{"compound": "monoclinic BiRu8SbY6", "space_group": "P2/m", "method": "WC", "remark": "doubtful: it includes the strain energy of another functional's geometry", "alloy formation enthalpy from the R-3m parent compounds Y3Ru4Sb and Y3Ru4Bi [meV per atom]": 0.281}